First-principles data

Mo [Im-3m], exchange of a solute Pt atom with a neighboring Mo vacancy, hop length 2.73 Å, hop vector (0.5, 0.5, 0.5) in units of the lattice vectors a, b, c by r²SCAN + a wind-force scattering model (remark: this method missed its lab check; its sign is often wrong in transition metals) => electron-wind coefficient K = Z*<sub>wind</sub> ρ for current along the jump (negative for a push along the electron flow) -183 μΩ cm
2H-MoTe<sub>2</sub>, Ge<sub>Te</sub> by r²SCAN+rVV10 with HSE06 band edges => highest stable charge state 0.00 e
Ti_S defect in a free-standing 2H-MoS<sub>2</sub> monolayer by HSE06 (remark: such sites, shapes and spins missed their lab check) => net magnetic moment from spin at q = +1 1 μ_B, d(Ti–S) to the nearest neighbour at q = +1 2.51 angstrom, Q<sub>B</sub>(Ti) at q = +1 1.26 e, net magnetic moment from spin at q = 0 0.0 μ_B, d(Ti–Mo) to the nearest neighbour at q = 0 2.54 angstrom, Q<sub>B</sub>(Ti) at q = 0 1.22 e
α-Al2O3 [R-3c], Ru on Al's site, net spin 2 μB at charge +1 and 1 μB at charge 0 by DD-r²SCAN (remark: such values missed their lab check) => photon energy of vertical emission on electron capture at charge +1, if radiative 5.41 eV, vertical optical ionization energy, electron to the conduction band, initial charge state 0 7.57 eV, E<sub>em</sub>^vert (h⁺ capture, initial q = 0) 2.57 eV, E<sub>abs</sub> for hole photoemission to the valence band from q = +1 (vertical) 4.74 eV